Computed values

A-La2O3, N–Al complex (NO–AlLa), charge +2, spin 1/2, on the O site with 4 La at a mean 2.39 Å, about C1 symmetry, nucleus: La with 7 O at 2.39 to 2.75 Å, 5.42 Å from the atom with the most spin
functional: DD-PBE0 on HSE06 geometries
remark: the isotropic part lacks core polarization
isotropic part of the ¹³⁹La hyperfine tensor: 5.36 MHz
b(¹³⁹La) (A∥ = a_iso + 2b): 1.27 MHz